Q: What does GGA-PBEsol give for Rb2GeAs2 (Ibam)?
A: The direction-averaged hole mass mh (harmonic mean) is 0.832 m_0, the Hill shear modulus is 9.09 GPa, the polycrystalline Young's modulus (Hill) is 23.65 GPa, the ν_VRH is 0.301, the longitudinal sound velocity vl (polycrystalline) is 2.835 km s⁻¹ and the aggregate shear-wave velocity VS is 1.512 km s⁻¹.